First-principles data

With PET-OMAD-S (machine-learned potential), we obtain for Al5Ni3Pt2 [P4/mmm] a V/N of 13 A^3/atom.
Calculations on Ga2HgV2Zn3 [Fmmm] with r2SCAN+SOC yield a formation energy of 0.0 eV/atom.
With GGA-PBEsol, we obtain for Ba2BrCClN2 [P1] (remark: doubtful: it relaxed to a cell whose proportions differ from the given one's by over 8%) a V/N of 25 A^3/atom.
With r2SCAN+D3(BJ), we obtain for NiAs-type AlP [P63/mmc] a DOS within ~0.4 eV of E_F of 0.136 states/eV per atom.
Calculations on Si replacing P in a sheet of MgPSe3 (Si doping level: 25%) with LDA (remark: doubtful) yield a work function Φ of 6.3 eV.
Calculations on O replacing N (site 4 of 6) in Al3Ga2N6Sc [P3m1] (substitution level 1/18) with HSE06 yield a calculated largest energy gap near the Fermi level of 3.422 eV and a calculated energy gap between occupied and unoccupied states of 0.000 eV.
With GAM, we obtain for a neutral vacancy on the In sublattice (next to 1 Ga, 1 Se and 2 Te) in GaIn3Se2Te2 [Pm] (32-atom cell, chemical potentials of the pure elements) (remark: doubtful: it includes the strain energy of another functional's geometry) an energy of formation of 1.2 eV.
With HSE06, we obtain for the (100) Al3Sc5 surface [I4/mmm] (6.5 Å slab) a DOS within ~0.2 eV of E_F of 0.953 states/eV per atom.